{"formula": "F-Si(100)(2×1) with one Si-F bond on each dimer atom", "case": "one impact of a neutral 25 eV Kr atom, vertical incidence, aimed 0.1 Å from the highest Si, line passing 0.59 Å from an F at z = +1.5 Å and 0.10 Å from an Si at z = 0 (z up from the top), slab 0 K, depth below the host's top atom, negative above", "xc": "r2SCAN molecular dynamics", "remark": "one trajectory, not a mean", "kinetic energy (KE) of the bombarding particle after 69.9 fs [eV]": 4.83, "kinetic energy (KE) of the bombarding particle after 180.5 fs [eV]": 0.16, "kinetic energy (KE) of the bombarding particle after 303.5 fs [eV]": 1.20, "kinetic energy (KE) of the bombarding particle after 411.5 fs [eV]": 1.25, "kinetic energy (KE) of the bombarding particle after 519.5 fs [eV]": 1.25}
{"formula": "clean (-111) surface of monoclinic HfO₂", "case": "one impact of a neutral 25 eV F atom, perpendicular incidence, aimed 0.1 Å off the highest Hf atom, path 1.69 Å from O (at the top) and 0.10 Å from Hf (0.9 Å below the top), substrate at 0 K, depths from the host's highest atom, positive downward, negative above", "xc": "r2SCAN molecular dynamics", "remark": "the pseudopotentials make the closest collision's repulsion too high; the total energy wasn't well conserved; one trajectory, not a mean", "kinetic energy (KE) of the bombarding particle after 0.6 fs [eV]": 25.18, "kinetic energy (KE) of the bombarding particle after 4.5 fs [eV]": 25.36, "kinetic energy (KE) of the bombarding particle after 8.4 fs [eV]": 25.87, "kinetic energy (KE) of the bombarding particle after 12.3 fs [eV]": 26.61, "kinetic energy (KE) of the bombarding particle after 16.2 fs [eV]": 18.19, "kinetic energy (KE) of the bombarding particle after 19.2 fs [eV]": 0.09}
{"formula": "amorphous SiO₂ (1.4 free OH nm⁻²)", "case": "one impact of a neutral 5 eV F atom, incident along the normal, aimed at a point 0.1 Å from the highest Si atom, on a line that passes 1.28 Å from O at the top and 1.96 Å from H 0.1 Å above the top, slab at 0 K, depths below the host's highest atom, negative above it", "xc": "r2SCAN molecular dynamics", "remark": "the total energy wasn't well conserved; one trajectory, not a mean; a learned potential made the glass", "kinetic energy (KE) of the bombarding particle after 1.3 fs [eV]": 5.12, "kinetic energy (KE) of the bombarding particle after 9.9 fs [eV]": 5.33, "kinetic energy (KE) of the bombarding particle after 18.5 fs [eV]": 5.12, "kinetic energy (KE) of the bombarding particle after 28 fs [eV]": 2.95, "kinetic energy (KE) of the bombarding particle after 34 fs [eV]": 0.97, "kinetic energy (KE) of the bombarding particle after 47.5 fs [eV]": 0.85}
{"formula": "bare W(110)", "case": "one impact of a neutral 25 eV H atom, incident along the normal, on a line that passes 0.87 Å from W at the top and 0.84 Å from W 2.1 Å below the top, slab at 0 K, depths below the host's highest atom, negative above it", "xc": "r2SCAN molecular dynamics", "remark": "one trajectory, not a mean; leaves out the loss to the electrons, which may be larger", "kinetic energy (KE) of the bombarding particle after 0.1 fs [eV]": 25.57, "kinetic energy (KE) of the bombarding particle after 1 fs [eV]": 26.74, "kinetic energy (KE) of the bombarding particle after 1.9 fs [eV]": 27.35, "kinetic energy (KE) of the bombarding particle after 2.8 fs [eV]": 23.07, "kinetic energy (KE) of the bombarding particle after 3.8 fs [eV]": 20.05, "kinetic energy (KE) of the bombarding particle after 4.7 fs [eV]": 26.02}